1. trigonal Sn₃PtS₄Se₄ (P3m1, No. 156), aluminum-on-tin substitution (site 1 of 3), 1 in 9: DFT (LDA) computed gap between filled and empty levels 0.000 eV
2. monoclinic Pt₄S₂Se₃Te₃ (Cm, No. 8), 2D slab, 1 layer: HISS (remark: doubtful: this k-mesh is coarse for a metal) electron affinity 3.99 eV
3. orthorhombic Rb₂AgBr₃ (Pnma, No. 62), lead-on-silver substitution, 1 in 8: r2SCAN+rVV10 net spin moment of the cell 1 μB, largest spin moment on one atom 0.342 μB
4. monoclinic Hf₂MoWS₄Te₄ (Cm, No. 8): rev-vdW-DF2 computed band gap 0.00 eV
5. cubic Mg₆FeO₈ (Fm3̄m, No. 225), nitrogen-on-oxygen substitution (5-fold site), 1 in 16: DFT (PBEsol) density of states within about 0.4 eV of the Fermi level 0.187 states/eV per atom, spin polarisation near the Fermi level -96.84 %, net spin moment of the cell 5 μB, largest spin moment on one atom 1.953 μB
6. hexagonal Ni₃GeSi(112̄0) surface (P6̄m2, No. 187), 9.5 Å film: vdW-DF computed band gap 0.00 eV
7. rhombohedral Cd₄Zn₃SeTe₆ (R3m, No. 160), neutral missing tellurium atom (site 4 of 6), 42-atom cell: DFT (r2SCAN) mean outward shift of the defect site's first shell of neighbours -0.326 Å, largest shift of a host atom 1.110 Å
8. hexagonal Ni₃C(112̄0) surface (P6₃22, No. 182), 6.8 Å film: DFT (PBEsol) computed band gap 0.00 eV
9. Rh3BSn (I4/mcm), (100) surface, 5.7 Å film: hybrid DFT (HSE06) (remark: doubtful: it includes the strain energy of another functional's geometry) surface energy 1.67 J/m²
10. Mo2Se3Te (P-6m2), Cl substituting for Te, 1 in 6: r2SCAN+D3(BJ) (remark: doubtful) net spin moment of the cell 0.251 μB, largest spin moment on one atom 0.057 μB
11. tetragonal MgTaNi₂(110) surface (P4/mmm, No. 123), 4.3 Å film: SG4 density of states within about 0.2 eV of the Fermi level 0.772 states/eV per atom
12. MgSbSe2Br (C2/m), (110) surface, 11.3 Å film: DFT (PBEsol) surface energy 0.32 J/m²